Calculated properties

Compound	Case	Functional	Remark	Trap energy ET − EV for the 0/-1 transition, with respect to the a-Si₃N₄ valence band [eV]	Trap depth below the conduction band of amorphous Si₃N₄, 0/-1 transition [eV]	Trap energy ET − EV for the 0/-1 transition, with respect to the a-SiO₂ valence band [eV]	Trap depth below the conduction band of amorphous SiO₂, 0/-1 transition [eV]
N vacancy near the interface of SiO2 on Si3N4 (model 2)	d = 1.2 Å from interface 2 into a-Si₃N₄, local coordination 3 × Si	HSE06 hybrid DFT	one site in one model; a metastable level; this method missed its lab check	1.37	3.07	3.99	3.48